Calculated properties

orthorhombic In$_{5}$SnSb$_{3}$Te (C222$_{1}$, orthorhombic), temperature: 300; r2SCAN+rVV10; largest eigenvalue of κ$_{lat}$ (r2SCAN, phonon BTE, T = 300 K): 5.59 W/(m K); isotopically pure average lattice thermal conductivity at room temperature (r2SCAN, BTE): 5.09 W/(m K); four-phonon (4ph) share of scattering among the phonons responsible for heat transport at room temperature from the Peierls–Boltzmann equation in r2SCAN: 20.7 %; mean free path above which phonons carry half of the heat at room temperature (Boltzmann transport, r²SCAN): 128.3 nm; κ$_{L}$ along a at room temperature (BTE, r2SCAN): 4.37 W/(m K); κ$_{ph}$(300 K) parallel to b from the Peierls–Boltzmann equation at the r²SCAN level: 5.24 W/(m K)